Computed values

wurtzite aluminum nitride, N–Ge defect pair (N_i–Ge_Al), charge +1, spin 1/2, about Cs symmetry, nucleus: Al with 5 N at 1.91 to 2.22 Å, 3.22 Å from the atom with the most spin; PBEsol on HSE06 geometries (remark: the isotropic part lacks core polarization); isotropic component of the aluminum-27 hyperfine interaction -6.42 MHz; b(²⁷Al) = (A_∥ − A_iso)/2 0.24 MHz
alpha-alumina [No. 167], H–Zn defect pair (H_i–Zn_Al), charge +1, spin 1/2, about C1 symmetry, nucleus: Al with 6 O at 1.84 to 1.95 Å, 1.93 Å from the atom with the most spin; r²SCAN on HSE06 geometries (remark: the isotropic part lacks core polarization); isotropic component of the aluminum-27 hyperfine interaction -14.2 MHz; b(²⁷Al) = (A_∥ − A_iso)/2 0.71 MHz